orthorhombic Pd13 W3 in Amm2, Hf incorporated on the W sublattice (Hf_W) (next to 11 Pd and 1 W), 1-in-6 replacement by TM (remark: doubtful: it includes the strain energy of another functional's geometry) → substitution energy E_sub -2.69 eV
tetragonal Ca1 Ge2 Pt1 Zn1 in I4̄m2, Sc incorporated on the Ca sublattice (Sc_Ca), 1-in-5 replacement by r2SCAN+SOC (remark: doubtful: it includes the strain energy of another functional's geometry) → substitution energy E_sub 0.33 eV
tetragonal Ga5 Ni1 in I4/mcm, Cu incorporated on the Ni sublattice (Cu_Ni), 1-in-4 replacement by PBEsol → substitution energy E_sub 0.99 eV
B2 nickel monoaluminide, W incorporated on the Al sublattice (W_Al), 1-in-16 replacement by HSE06 → substitution energy E_sub 2.96 eV
Zr2PdAu3 in P4mm, Li substituting for Pd, 1 in 4 by HSE06 → substitution energy E_sub 1.63 eV
monoclinic Ge3 Si1 in P2₁/m, Sb incorporated on the Ge sublattice (Sb_Ge) (site 4 of 6), 1-in-24 replacement by HSE06 (remark: doubtful: it includes the strain energy of another functional's geometry) → substitution energy E_sub 1.07 eV
cubic Ru3 Sn7 in Im3̄m, Al incorporated on the Sn sublattice (Al_Sn) (7-fold site), 1-in-28 replacement by HSE06 (remark: doubtful) → substitution energy E_sub -0.06 eV
β-Sr2SiO4 in P21/c, Rb substituting for Sr (8-fold site), 1 in 8 by r²SCAN → substitution energy E_sub 5.56 eV